Calculated properties

1. amorphous HfO2 with 6.7 OH per nm², reaction O-H* + HfCp(NMe2)3 → O-Hf(C5H5)(NMe2)2* + HNMe2 (HfCp(NMe2)3 = (cyclopentadienyl)tris(dimethylamido)hafnium) at a full inhibitor layer of ethanethiol (bound by EtSH + OH* → C2H5S* + H2O; 3.3 per nm²), 1.19 nm² cell, gas at 10 Pa: transition-state theory on ωB97M-V//r2SCAN+rVV10 (remark: not checked against measurements; a surface atom is drawn up, over an unknown barrier; an unconfirmed saddle; one patch of a glass that a learned potential made; with estimated vibrations) Arrhenius activation energy of the reaction from the adsorbed state (250 °C) 0.74 eV, log10 of the rate constant of the reaction from the adsorbed state in s⁻¹ (250 °C) 3.7, log10 of the reverse rate constant in s⁻¹ (250 °C) 6.6, log10 of the reaction probability per collision (250 °C) -6.5
2. aqueous reaction H3PO4 + Si(OSiH3)3(OP(O)(OH)2) → Si(OSiH3)2(OP(O)(OH)2)2 + SiH3(OH), undissociated solutes at 1 mol L⁻¹ in pure water, no explicit solvent molecules: DLPNO-CCSD(T)/CBS//B3LYP-D4 plus ωB97M-V/SMD solvation (remark: checked against only a few measurements) Gibbs energy of reaction at 25 °C -1.1 kJ/mol
3. gas-phase reaction Hf(CH3)2Cp2 + SiH3OH → Hf(OSiH3)(CH3)Cp2 + CH4, second reactant: a molecular model of a lone silanol, in its smallest model; surface modeled: silica: r2SCAN-D4//ωB97X-D3(BJ) (remark: not checked against measurements) reaction enthalpy at 298 K -198.1 kJ/mol
4. amorphous SiOCN network in which 11% of the atoms are hydrogen (simulation cell Si40O40N18C10H14), reaction Si-N + HF → Si-F + H-N of one molecule with one Si-N bond, at one 1.72 Å bond picked as typical, with the attacked Si bonded to 2 O and 2 N, and the leaving N to 3 Si at angles of 118° and 118° to the bond, before the molecule comes: r2SCAN+rVV10 (remark: the glass is a bond-switching model) Bader charge of the attacked Si 3.19 e, Bader charge of the leaving N -2.34 e
5. hydrolytic cleavage of the silicon–oxygen bond of the SiO2 model compound Si(OSiH3)3-OH facilitated by aqueous H3PO4, associative pathway, 3 additional explicit waters, etchant concentration 1 mol/L: ωB97M-V/SMD//B3LYP-D4 (remark: this method missed its lab check) Gibbs energy of the reactant complex relative to the separated reactants (25 °C) 15.9 kJ/mol, Gibbs energy of the first transition state relative to the separated reactants (Si-O forms and 2 H transfers, 25 °C) 79.3 kJ/mol, Gibbs energy of the intermediate relative to the separated reactants (adduct, 25 °C) 67.1 kJ/mol, Gibbs energy of the second transition state relative to the separated reactants (Si-O breaks, 25 °C) 68.6 kJ/mol, Gibbs energy of the product complex relative to the separated reactants (25 °C) 22.5 kJ/mol
6. the gas-phase dissociative ionization e⁻ + Si(CH2SiMe3)F3 → SiF3 + CH2SiMe3⁺ (rearranged) + 2 e⁻: ωB97M-V//ωB97X-D3(BJ) (remark: not checked against measurements) thermochemical threshold energy at 0 K 10.84 eV
7. non-crystalline InGaZnO4, 24 Zn atoms, quenched sample no. 1, free of defects: HSE06 on r2SCAN geometries (remark: such values missed their lab check; a learned potential made the glass) mean size of the quadrupole coupling C_Q of ⁶⁷Zn (over all) 23.0 MHz, mean size of the quadrupole coupling C_Q of ⁶⁷Zn (over the 17 bonded to 4 O) 22.6 MHz, mean size of the quadrupole coupling C_Q of ⁶⁷Zn (over the 6 bonded to 5 O) 19.3 MHz
8. [Pt(C2H4NO2)(H2O)2]⁺ cation in water, square planar, singlet, ligand bound by 1 amine N and 1 carboxyl O; ligand, in any protonation state: glycinate: ωB97M-V/SMD//B3LYP-D4 with no outer waters intrinsic atomic orbital charge on Pt 0.87 e, intrinsic atomic orbital charge on the glycinate ligand -0.30 e, mean intrinsic atomic orbital charge per water ligand 0.21 e, intrinsic atomic orbital charge on the most positive H 0.453 e
9. organosilicate glass (SiCOH) with one methyl group to each Si (modelled as Si22C22O33H66), reaction Si-O + NH3 → Si-NH2 + H-O of one molecule with one Si-O bond, mean over 3 typical bonds: r2SCAN+rVV10 (remark: this method missed its lab check on reaction energies; the glass is a bond-switching model) reaction energy (from the free gas and the empty glass, negative if favourable) 0.48 eV
10. gas-phase dissociative ionization e⁻ + SnCl2(OMe2) → SnCl2 + Me2O⁺ + 2 e⁻: ωB97M-V//ωB97X-D3(BJ) (remark: not checked against measurements) thermochemical threshold energy at 0 K 10.49 eV
11. amorphous Ir80C20, melt-quenched: LDA on PBEsol geometries (remark: some light atoms bonded to each other; not fully relaxed; a learned potential made the glass) density of states at the Fermi level 0.85 states/(eV atom)
12. reaction Ta(CH3OH)N* → TaN* + CH3OH* on N-terminated ε-TaN(10-11): harmonic transition-state theory on r2SCAN+rVV10//rev-vdW-DF2 (remark: the same calculation in rev-vdW-DF2 missed its lab check on barriers; the barrier may be far too high, as the path may not begin at the reactant's lowest pose) log10 of the forward rate constant in s⁻¹ (200 °C) -0.4, log10 of the forward rate constant in s⁻¹ (300 °C) 1.9, log10 of the forward rate constant in s⁻¹ (400 °C) 3.5, log10 of the backward rate constant in s⁻¹ (300 °C, per site at unit coverages) 1.4
13. wurtzite GaN (space group P63mc), interstitial N, charge 0, spin 1/2, about Cs symmetry, nucleus: N with 1 N at 1.34 Å and 2 Ga at 1.89 Å, part of the defect, 1.34 Å from the atom with the most spin: DD-PBE0 on HSE06 geometries isotropic ¹⁴N hyperfine coupling a 2.44 MHz, axial ¹⁴N hyperfine coupling b (A∥ = a + 2b) 12.0 MHz, quadrupole coupling eQVzz/h of ¹⁴N -5.21 MHz, net spin on the atom (in its Voronoi cell) 0.201 electrons
14. gaseous CoO: ωB97M-V//PBE0-D3(BJ) energy of the broken-symmetry doublet relative to the quartet 66.6 kJ/mol
15. AlAs, W_Al, defect conc. 1E20/cm3, q = +1, 2 unpaired e⁻, excl. free-carrier scattering: PBEsol (partly with r2SCAN force constants) + T-matrix and Boltzmann transport (remark: the same calculation in r2SCAN missed its lab check on dopants that give free carriers; the defect's scattering is probably a little low; leaves out scattering by the defect's spin or reorientation) lattice thermal conductivity at 300 K (free paths limited by boundaries to 20 nm) 5.89 W/(m K), lattice thermal conductivity at 300 K (free paths limited by boundaries to 100 nm) 11.0 W/(m K), lattice thermal conductivity at 300 K (free paths limited by boundaries to 1000 nm) 17.1 W/(m K)
16. isolated slab with 8 metal-atom layers built from bulk ferroelectric Pca21 Hf0.5Zr0.5O2 in the (101) orientation, polar axis c, Hf and Zr in alternate planes, at +3% biaxial strain, with 1 × (OH⁻ added on the positive face and H⁺ added on the negative face) per 39 Å² cell: one-shot HSE06 on r2SCAN+rVV10 orbitals and geometries (remark: not checked against measurements) energy of the equally strained crystal that it was cut from relative to the bulk monoclinic (P21/c) phase without strain 127.4 meV per cation
17. (01-12) surface of InF3, ligand transfer F* + BCl3 → Cl* + BFCl2, which hands Cl to a top In atom (originally bonded to 6 F), in-plane supercell area: 1.17 nm2: r2SCAN+rVV10 (remark: this method missed its lab check on barriers; a lower path may exist; the saddle may be that of another motion) activation barrier (from the adsorbed state) 0.15 eV, transition-state energy (relative to the separated reactants) -0.39 eV, reverse barrier (from an intermediate) 0.87 eV, overall barrier (largest rise from any state to a later one, desorption included) 0.33 eV
18. cyclo[CCHCHCHCH] adsorbate on C54-structured TiSi2(111) with Si termination: rev-vdW-DF2 (remark: the surface itself rearranges) net Bader charge on the adsorbate -1.17 e, work function change on adsorption (one adsorbate per 1.36 nm²) -0.34 eV, highest harmonic wavenumber of the adsorbate 3137 cm-1
19. gas-phase electron-impact dissociative ionization e + SbH2Cl → SbHCl⁺ + H + 2e: B2GP-PLYP-D3(BJ)//ωB97X-D3(BJ) (remark: not checked against measurements) thermochemical threshold energy at 0 K 11.04 eV
20. bare WC(0001), ending in W, recoil ejection of C from the surface, one trajectory with 12.58 eV imparted along the outward normal to C lying 1.35 Å below the uppermost atom and held to the surface by 6 C-W bonds, 0.88 nm² surface cell at 0 K: r2SCAN molecular dynamics greatest force pulling the C back 9.04 eV/Å, rise of the C at the greatest force 0.80 Å, angle of its flight from the normal (as the C comes clear) 5 degrees, kinetic energy of its lateral motion (as the C comes clear) 0.00 eV, kinetic energy of the slab (as the C comes clear) 0.28 eV, largest displacement in the slab (as the C comes clear) 0.40 Å
21. one Cr atom on free-standing monolayer 1H-WSe2 with O in place of one Se of the upper face: HSE06+rVV10 on r2SCAN+rVV10 geometries (remark: the same calculation in r2SCAN+rVV10 missed its lab check) binding energy (at its deepest site, against the free atom, positive if bound) 0.93 eV, energy relative to the free atom (at the transition state for passing through) 2.04 eV, energy relative to an adatom on the pristine sheet (at its deepest site) -0.18 eV, energy relative to an adatom on the pristine sheet (at the transition state for passing through) 2.79 eV
22. an isolated pair of neutral Al and Ag atoms, lowest electronic state found, relative to the separate atoms: scalar-relativistic r2SCAN (remark: not checked against measurements) interaction energy (1.8 Å apart) 1.054 eV, interaction energy (2 Å apart) -0.974 eV, interaction energy (2.2 Å apart) -1.817 eV
23. non-crystalline Ga2O3, Ga atom (bonded to 4 O; 2.46 Å from the defect) at an O vacancy (charge 0; the missing O was bonded to 3 Ga; nearest metals Ga at 1.2 Å, Ga at 1.9 Å, Ga at 2.5 Å, Ga at 3.3 Å and Ga at 3.4 Å): LAK on r2SCAN geometries (remark: such values missed their lab check; a learned potential made the glass; includes a lasting rearrangement of the glass) quadrupole coupling C_Q of ⁷¹Ga -15.7 MHz
24. hydrogenated amorphous silicon carbon nitride (SiCN:H) with 39 at.% H (model composition Si36N22C28H54), reaction Si-CH3 + H2 → Si-H + CH4 of one molecule with one Si-CH3 bond, minimum from a search over such bonds: rev-vdW-DF2 on r2SCAN+rVV10 geometries (remark: barely checked against measurements; the glass is a bond-switching model; probably about 0.2 eV too low, to judge by coupled cluster on molecules) transition-state energy (relative to the free gas and the empty glass) 2.50 eV
25. the reaction cyclo[CH2CH2CH2CH2CH2CH2CH2CH2]* → cyclo[CH2CH2CH2CH2CH2CH2CH2CH]* + H* on Ru(0001): r2SCAN+rVV10//rev-vdW-DF2 (remark: not checked against measurements) reaction energy (each species adsorbed separately) -0.27 eV
26. AlN, Ge_N, charge +1, spin 1, about Cs symmetry, nucleus: N with 4 Al at 1.88 to 1.91 Å, 3.24 Å from the atom with the most spin: PBEsol on HSE06 geometries isotropic ¹⁴N hyperfine coupling a 3.86 MHz, axial ¹⁴N hyperfine coupling b (A∥ = a + 2b) 1.34 MHz, quadrupole coupling eQVzz/h of ¹⁴N 0.32 MHz, net spin on the atom (in its Voronoi cell) 0.055 electrons
27. the transition state of the gas-phase reaction MoH2Cp2 + cyclo[OSiH2OSiH2OSiH2] → MoH(OSiH2OSiH2OSiH3)Cp2, singlet path; second reactant: a molecular model of a siloxane ring of three Si; surface modeled: silica: ωB97X-D3(BJ) Mo-H distance (breaking bond) 2.32 Å, Mo-H Mayer bond order (breaking bond) 0.24, Si-O distance (breaking bond) 1.75 Å, Si-O Mayer bond order (breaking bond) 0.74, Mo-O distance (forming bond) 2.55 Å, Mo-O Mayer bond order (forming bond) 0.17
28. zinc-blende GaP (space group F-43m), interstitial Ga, in its lowest form at each charge: DFT-HSE06 (remark: not checked against measurements) isotropic principal value of the elastic dipole (positive if it expands the crystal) (charge +2, Fermi level at the valence band top) 12.3 eV
29. CH2CHCHC(a) → CHCHCHC(a) + H(a) on the Mo(110) facet: rev-vdW-DF2 (remark: not checked against measurements) reaction energy (each species adsorbed separately) -0.64 eV
30. surface step SiF(ads) → F(ads) + Si(ads) on CoSi2(111) with Si termination: harmonic transition-state theory on rev-vdW-DF2 (remark: this method missed its lab check on barriers; the saddle has no imaginary mode on a rigid slab) log10 of the forward rate constant in s⁻¹ (200 °C) 3.6, log10 of the forward rate constant in s⁻¹ (300 °C) 5.3, log10 of the forward rate constant in s⁻¹ (400 °C) 6.4, log10 of the backward rate constant in s⁻¹ (300 °C, per site at unit coverages) 7.8
31. AlHMe2 adsorbed on bare Rh(111), coverage 1.01 per nm², intact: r2SCAN+rVV10 (remark: at best metastable, as a reacted form is lower in r2SCAN+rVV10) deformation energy of the surface 0.35 eV, deformation energy of the adsorbate 3.28 eV, interaction energy of the deformed adsorbate and surface -6.17 eV, nonlocal dispersion term of the adsorption energy -0.51 eV
32. the gas-phase dissociative electron attachment e⁻ + TiCl(NH3) → TiCl⁻ + NH3: ωB97M-V//ωB97X-D3(BJ) (remark: not checked against measurements; a ground state's spin is unsure) thermochemical threshold energy at 0 K -0.14 eV